Task: estimate the PBEsol result for ScAl₂ (Fd3̄m) (on the lattice of YAl2).
Answer: density of states within about 0.2 eV of the Fermi level 0.638 states/eV per atom

Q: What does revTPSS give for SnGe₂Si₅ (P3m1) (+0.8% biaxial strain in the (0001) plane)?
A: The density of states within about 0.2 eV of the Fermi level is 0.125 states/eV per atom, the energy relative to the unstrained cell is -0.727 meV/atom and the mean in-plane stress, positive in tension is 1.412 GPa.